Calculated properties

Compound	Space group	System	measured	Method	Result
WO3 (tungsten oxide)	P2_1/c	-	WO3 (yellow, P21/c): formation enthalpy = -2.177 eV/atom (298 K)	r2SCAN	formation energy per atom -2.3 eV/atom
LiCaO	P42/mmc	-	-	r2SCAN	reflectance difference between polarizations at 633 nm 29 points; a* − b* -12
NbRuSb half-Heusler	-	-	-	r2SCAN	magnetization M 0.0 Bohr magnetons per atom
Ho-Sc-Pd compound HoScPd	Pnma	(001) facet	-	r2SCAN	electron work function 2.8 eV
Ag-Zn-In compound AgZnIn4	I422	(110) facet	-	r2SCAN	surface energy per unit area 0.5 J m⁻²
Mg-Hf-Zr compound MgHfZr	I4mm	-	-	r2SCAN	signed spin polarisation of the current (majority +, minority −) 0.00 %; smallest principal value of the plasma frequency tensor 2.33 eV; maximum plasma frequency over all directions 3.46 eV; ρ × λ 22.2 10⁻¹⁶ Ω m²; best-axis ρλ product 17.9 10⁻¹⁶ Ω m²; worst-axis ρλ product 42.8 10⁻¹⁶ Ω m²
Zr-Nb compound ZrNb8	R-3	(01-12) facet	-	r2SCAN	surface energy per unit area 2.2 J m⁻²
Ru-Ga-Al compound RuGaAl	P4/mmm	-	-	r2SCAN	bulk modulus B0 184 GPa